{"formula": "Ho3In5", "sg": "Cmcm", "xc": "r2SCAN", "remark": "metallic, and in good metals electrons carry most of the heat", "Pugh ratio (K/G)": 2.34, "longitudinal sound velocity vL [km/s]": 3.42, "speed of sound (transverse waves) [km/s]": 1.78, "average elastic wave velocity vm [km/s]": 1.99, "Debye temperature [K]": 202, "minimum lattice thermal conductivity [W/mK]": 0.45}
{"formula": "NbGeSb", "sg": "No. 129", "xc": "r2SCAN", "remark": "metallic, and in good metals electrons carry most of the heat", "electronic contribution to the thermal conductivity at 300 K (Wiedemann–Franz law) [W/mK]": 20, "Pugh ratio (K/G)": 1.43, "longitudinal sound velocity vL [km/s]": 5.53, "speed of sound (transverse waves) [km/s]": 3.33, "average elastic wave velocity vm [km/s]": 3.68, "Debye temperature [K]": 410, "minimum lattice thermal conductivity [W/mK]": 0.95}
{"formula": "Y3Mg3Ag2Ga", "sg": "No. 189", "xc": "r2SCAN", "stiffness matrix element C11 [GPa]": 86.3, "stiffness matrix element C12 [GPa]": 38.2, "stiffness matrix element C13 [GPa]": 60.7, "stiffness matrix element C33 [GPa]": 65.7, "stiffness matrix element C44 [GPa]": 46.1}
{"formula": "Rb3Ce2US6", "sg": "No. 12", "xc": "r2SCAN+rVV10", "E_form [eV atom⁻¹]": -2.00}
{"formula": "Sc7Cu2Te2", "sg": "Imm2", "xc": "r2SCAN", "spin contribution to the total magnetic moment with SOC [μB per formula unit]": 1.42}
{"formula": "NbI2Cl5", "sg": "I4mm", "xc": "r2SCAN+rVV10", "atomic volume [A^3/atom]": 33.8}
{"formula": "Sr2Zn5Sn3", "sg": "No. 72", "xc": "r2SCAN", "R at λ = 450 nm [%]": 57, "R at λ = 550 nm [%]": 58, "R at λ = 633 nm [%]": 55, "R at λ = 650 nm [%]": 54}
{"formula": "SrPdSb2", "sg": "No. 63", "xc": "r2SCAN+rVV10", "zz component of the Sr electric-field-gradient tensor in its principal axis system [×10²¹ V/m²]": -0.92, "(Vxx − Vyy)/Vzz at the Sr site": 0.29, "magnitude of the Sr quadrupole coupling constant [MHz]": 6.79, "highest-frequency Sr NQR line [MHz]": 1.12, "zz component of the Pd electric-field-gradient tensor in its principal axis system [×10²¹ V/m²]": 2.93, "(Vxx − Vyy)/Vzz at the Pd site": 0.22}
{"formula": "HfNi4Pd", "sg": "No. 216", "xc": "r2SCAN", "nearest-neighbour spacing d(Ni–Ni) [Å]": 2.36, "NN Hf–Ni separation [Å]": 2.78, "NN Ni–Pd separation [Å]": 2.78}
{"formula": "La4CNCl2", "sg": "No. 10", "xc": "r2SCAN", "average net Bader charge per La atom [e]": 1.43, "average net Bader charge per C atom [e]": -2.09, "average net Bader charge per N atom [e]": -1.86, "average net Bader charge per Cl atom [e]": -0.88}
{"formula": "Ca2Ir3AuGa4", "sg": "No. 115", "case": "193Ir Mössbauer spectrum", "xc": "r2SCAN", "average Mössbauer isomer shift (IS) referenced to iridium metal [mm/s]": 0.59}
{"formula": "MgPt2", "sg": "No. 12", "xc": "r2SCAN", "Pt 5d orbital occupancy per atom": 9.2, "normalized first moment of the occupied Pt 5d projected density of states about EF [eV]": -3.14}
{"formula": "ordered Sn0.25Ge0.75Cl2", "sg": "No. 1", "case": "119Sn Mössbauer spectrum", "xc": "r2SCAN+rVV10", "δ(Sn) relative to CaSnO3 or SnO2 [mm/s]": 3.85, "electric quadrupole splitting at the tin nucleus [mm/s]": 1.45, "zz component of the Sn electric-field-gradient tensor in its principal axis system [×10²¹ V/m²]": -17.2, "(Vxx − Vyy)/Vzz at the Sn site": 0.29}
{"formula": "Hf5Sb9", "sg": "No. 85", "xc": "r2SCAN", "atomic volume [A^3/atom]": 24.1}
{"formula": "NbMn2Pt9", "sg": "No. 123", "xc": "r2SCAN", "on-site magnetic moment m_Nb [Bohr magnetons]": 0.03, "on-site magnetic moment m_Mn [Bohr magnetons]": 4.16}
{"formula": "CsRb2WCl8", "sg": "No. 2", "xc": "r2SCAN+U+rVV10", "energy above the ground-state hull [meV per atom]": 86, "ρ [g/cm³]": 3.46}
{"formula": "InCrSe3", "sg": "Cmc21", "xc": "HSE06", "calculated band gap Eg [eV]": 1.27}
{"formula": "NaScIn2I6", "sg": "No. 146", "xc": "r2SCAN+rVV10", "zz component of the Na electric-field-gradient tensor in its principal axis system [×10²¹ V/m²]": 0.161, "(Vxx − Vyy)/Vzz at the Na site": 0.00, "magnitude of the Na quadrupole coupling constant [MHz]": 0.405, "highest-frequency Na NQR line [MHz]": 0.202, "zz component of the Sc electric-field-gradient tensor in its principal axis system [×10²¹ V/m²]": 0.151, "(Vxx − Vyy)/Vzz at the Sc site": 0.00}
{"formula": "PbBi2MgO6", "sg": "No. 146", "xc": "r2SCAN", "Bi 6p orbital occupancy per atom": 1.4, "centroid of the occupied Bi 6p PDOS (E_VBM = 0) [eV]": -3.35, "O 2p orbital occupancy per atom": 5.0, "centroid of the occupied O 2p PDOS (E_VBM = 0) [eV]": -2.31}
{"formula": "Cu2ZrSe2S", "sg": "No. 12", "xc": "r2SCAN", "b-axis hole mass mh,b [m_e]": 0.45, "hole eff. mass (18° from [101]) [m_e]": 2.0, "hole effective mass at 33° from the c axis [m_e]": 12}
{"formula": "Li2AcReN4", "sg": "Pmn21", "xc": "r2SCAN + SOC", "hole-band spin splitting [meV]": 3, "linear spin-splitting coefficient for holes [eV Å]": 0.10, "CB spin splitting [meV]": 31}
{"formula": "Ba3PtAs4", "sg": "No. 71", "xc": "r2SCAN+rVV10", "atomic volume [A^3/atom]": 29.9}
{"formula": "Rb2PbZnCl6", "sg": "No. 148", "xc": "r2SCAN+rVV10", "NN Zn–Cl separation [Å]": 2.45, "NN Pb–Cl separation [Å]": 2.83, "NN Rb–Cl separation [Å]": 3.30}
{"formula": "C4H12ClP", "sg": "No. 186", "xc": "HSE06", "calculated band gap Eg [eV]": 6.22}
{"formula": "CuGa2Al6", "sg": "No. 71", "xc": "r2SCAN", "zz component of the Cu electric-field-gradient tensor in its principal axis system [×10²¹ V/m²]": 0.38, "(Vxx − Vyy)/Vzz at the Cu site": 0.44, "magnitude of the Cu quadrupole coupling constant [MHz]": 2.03, "highest-frequency Cu NQR line [MHz]": 1.05, "zz component of the Ga electric-field-gradient tensor in its principal axis system [×10²¹ V/m²]": 0.24, "(Vxx − Vyy)/Vzz at the Ga site": 0.98}
{"formula": "Ba3Rh4Ge4", "sg": "I-43m", "xc": "r2SCAN", "zz component of the Ba electric-field-gradient tensor in its principal axis system [×10²¹ V/m²]": -27.7, "(Vxx − Vyy)/Vzz at the Ba site": 0.00, "magnitude of the Ba quadrupole coupling constant [MHz]": 158, "highest-frequency Ba NQR line [MHz]": 78.9, "zz component of the Rh electric-field-gradient tensor in its principal axis system [×10²¹ V/m²]": -1.43, "(Vxx − Vyy)/Vzz at the Rh site": 0.00}
{"formula": "KZrS2", "sg": "No. 166", "xc": "r2SCAN", "absorptive part of the interband relative permittivity at 3 eV": 4.6, "absorptive part of the interband relative permittivity at 5 eV": 3.2}
{"formula": "RbCaH2F", "sg": "No. 123", "xc": "r2SCAN shifted to the HSE06 gap", "RI (long-wavelength limit)": 1.60, "high-frequency dielectric constant ε∞": 2.57, "refractive index n (λ = 589 nm)": 1.63, "birefringence Δn at long wavelengths": 0.019, "birefringence at 589 nm": 0.024, "Abbe no.": 29}
{"formula": "La2Pt6AlGe", "sg": "No. 12", "xc": "r2SCAN", "average net Bader charge per La atom [e]": 1.77, "average net Bader charge per Pt atom [e]": -1.01, "average net Bader charge per Al atom [e]": 2.07, "average net Bader charge per Ge atom [e]": 0.48}
{"formula": "Hf4ZnInC2", "sg": "P-6m2", "xc": "r2SCAN", "average net Bader charge per Hf atom [e]": 1.63, "average net Bader charge per Zn atom [e]": -1.04, "average net Bader charge per In atom [e]": -0.93, "average net Bader charge per C atom [e]": -2.28}
{"formula": "Ag2TeSeS2", "sg": "No. 9", "xc": "r2SCAN + SOC", "r2SCAN gap with SOC [eV]": 1.20}
{"formula": "ScZr12Zn3", "sg": "P4/mmm", "xc": "r2SCAN", "N(EF) [per eV per atom]": 0.95}